## Ba2N3Sb [Cmc2_1, No. 36]
DFT-r2SCAN results
net moment: 0.00 μB/atom

## CuGdHg10S8Se4 [P1, No. 1]
r2SCANh results
net moment: 0.29 μB/atom

## O3ScV [Ibca, No. 73]
DFT-r2SCAN results
remark: the magnetic order is undecided
net moment: 0.40 μB/atom

## C5Ta4Yb2 [P-3m1, No. 164]
DFT-r2SCAN results
net moment: 0.00 μB/atom

## Bi8Co7Zr8 [Pm, No. 6]
DFT-r2SCAN results
net moment: 0.00 μB/atom

## CN2Zn [I-42d, No. 122]
DFT-HSE06 results
net moment: 0.00 μB/atom

## MoO14V2W2 [P1, No. 1]
r2SCAN+D4 results
net moment: 0.00 μB/atom

## Ga5O7 [Pc]
DFT-r2SCAN results
net moment: 0.00 μB/atom

## GeNi3Si5 [Cmce, No. 64]
DFT-r2SCAN results
net moment: 0.00 μB/atom

## Ba2HfO6Sn [P4/mmm, No. 123]
DFT-r2SCAN results
net moment: 0.00 μB/atom

## Ga18Lu17O54Tl [P3m1, No. 156]
DFT-r2SCAN results
net moment: 0.00 μB/atom

## barium tetragermanate-type BaO9Si4 [P321, No. 150]
DFT-r2SCAN results
net moment: 0.00 μB/atom

## ordered Mg0.8Cd0.2Te [I-4, No. 82]
r2SCAN+rVV10 results
net moment: 0.00 μB/atom

## Co7F16Na [C2, No. 5]
r2SCAN+U results
net moment: 0.17 μB/atom

## BaMn6O12 [C2/m]
r2SCAN+U results
net moment: 0.00 μB/atom

## MgHf4C3N2 [R-3m]
DFT-r2SCAN results
net moment: 0.00 μB/atom